1. single Y adatom on monolayer WSe2: transition-state theory on HSE06//r2SCAN+rVV10 (remark: the same calculation in r2SCAN+rVV10 missed its lab check on barriers; the prefactor is assumed, and may be tenfold off) per-path rate constant for hopping in the lowest-barrier direction at 25 °C 5800 s⁻¹, per-path rate constant for hopping in the lowest-barrier direction at 100 °C 480000 s⁻¹, per-path rate constant for hopping in the lowest-barrier direction at 250 °C 7.8e+07 s⁻¹, per-path rate constant for hopping in the lowest-barrier direction at 400 °C 1.4e+09 s⁻¹
2. Ag monomer on Nb(100): transition-state theory on r2SCAN+rVV10 (remark: this method missed its lab check on barriers) per-path rate constant for hopping in the lowest-barrier direction at 25 °C 1800 s⁻¹, per-path rate constant for hopping in the lowest-barrier direction at 100 °C 110000 s⁻¹, per-path rate constant for hopping in the lowest-barrier direction at 250 °C 1.3e+07 s⁻¹, per-path rate constant for hopping in the lowest-barrier direction at 400 °C 1.8e+08 s⁻¹
3. one adsorbed In atom on the bare (10-10) surface of AlN: transition-state theory on rev-vdW-DF2 with r2SCAN+rVV10's prefactor (remark: the same calculation in r2SCAN+rVV10 missed its lab check on barriers) per-path rate constant for hopping in the lowest-barrier direction at 25 °C 4.3e+10 s⁻¹
4. single Co adatom on monolayer h-BN under 1.5% of biaxial tension: transition-state theory on r2SCAN+rVV10 (remark: this method missed its lab check on barriers; only a scale, as the barrier is under 3 kT) per-path rate constant for hopping in the lowest-barrier direction at 400 °C 2.9e+11 s⁻¹